1. Ag3SnF7 (space group R3m, no. 160): PET-MAD-S 1.6 (machine-learned potential) (remark: without LO-TO splitting) highest zone-center phonon frequency 514 cm-1